Task: estimate the r2SCAN on HSE06 geometries result for C on N's site next to interstitial O in beta-Si3N4 (P63/m) (charge +2, spin 1/2, on the N site with 3 Si at a mean 1.73 Å, about C1 symmetry, nucleus: N with 3 Si at 1.70 to 1.77 Å, 2.87 Å from the atom with the most spin) (remark: in a test radical the isotropic part was over 25% off the all-electron value).
Answer: isotropic ¹⁴N hyperfine coupling a 8.17 MHz and axial ¹⁴N hyperfine coupling b (A∥ = a + 2b) 1.98 MHz

Task: estimate the PBEsol on HSE06 geometries result for a Ga antisite on the N site in GaN (charge -1, spin 1/2, about Cs symmetry, nucleus: N with 4 Ga at 1.92 to 1.96 Å, 3.28 Å from the atom with the most spin, mean of 4 alike).
Answer: isotropic ¹⁴N hyperfine coupling a 15.5 MHz, axial ¹⁴N hyperfine coupling b (A∥ = a + 2b) 2.50 MHz, quadrupole coupling eQVzz/h of ¹⁴N -0.46 MHz and net spin on the atom (in its Voronoi cell) 0.054 electrons